Simulation summary

rSCAN predicts that W substituting for Ta in hafnium tantalum carbide HfTaC2 (R-3m, no. 166) (1 of 7 replaced) has an electronic DOS in a window of about ±0.4 eV centered on the Fermi energy of 0.268 states/eV per atom.

PBEsol predicts that the cobalt nickel sulfide CoNi5S8 (F-43m, no. 216) has an electronic DOS in a window of about ±0.4 eV centered on the Fermi energy of 0.570 states/eV per atom.

HSE06+D3(BJ) predicts that ordered Hf0.75Zr0.25Se0.25Te1.75 (Cm, no. 8) (remark: doubtful: it includes the strain energy of another functional's geometry) has an E_f of -1.04 eV per atom.

PBEsol+DMFT predicts that GeCu2O4 (Fddd, no. 70) has a largest persistent d-electron local moment in the paramagnet of 0.857 μB and a maximum instantaneous local moment of a d shell of 0.940 μB.

r²SCAN+D3(BJ) predicts that the neutral Se vacancy (site 3 of 3) in PdSe6Br2 (P-1, no. 2) (periodic cell with 27 atoms) has a mean outward displacement of first-shell atoms from the defect site of -0.518 Å and a maximum displacement of a host atom from its unrelaxed position of 1.184 Å.

HSE12s predicts that a (100)-oriented surface of magnesium zinc oxide Mg2ZnO3 (P4/nmm, no. 129) (9.0 Å thick layer) has a calculated band-gap energy of 2.78 eV.

HSE06 predicts that Cu substituting for Ir in intermetallic Sr2Ca6Ir (Fm-3m, no. 225) (1 of 4 replaced) has an electronic DOS in a window of about ±0.4 eV centered on the Fermi energy of 0.776 states/eV per atom.

rev-vdW-DF2 predicts that a 2D sheet of Hf3SSe2Te3 (R3, no. 146) (1-layer slab) has an electronic DOS in a window of about ±0.2 eV centered on the Fermi energy of 0.275 states/eV per atom.

LDA predicts that intermetallic Ti4CuBi2 (C2/c, no. 15) has an electronic DOS in a window of about ±0.4 eV centered on the Fermi energy of 1.283 states/eV per atom.

MS-PBEl predicts that the calcium palladium copper phosphide Ca2PdCuP2 (P-6m2, no. 187) (remark: doubtful) has an electronic DOS in a window of about ±0.4 eV centered on the Fermi energy of 0.233 states/eV per atom.

N12 gives the neutral Ag vacancy (site 1 of 2) in intermetallic Pd12Ag3Cu (P4/mmm, no. 123) (32 atoms per supercell, pure elements as reference) (remark: doubtful: it includes the strain energy of another functional's geometry) a formation enthalpy of 1.84 eV.

r2SCAN gives a (11-20)-oriented ordered ScTe0.5Se0.5 surface (P6_3/mmc, no. 194) (5.8 Å thick layer) a work function φ of 3.19 eV.